Computed values

Q: What does r²SCAN give for B6ScTi2 (space group No. 166) (remark: doubtful: it includes the strain energy of another functional's geometry)?
A: The energy of mixing from TiB2 and ScB2 in the P6/mmm structure is 11.76 meV/atom.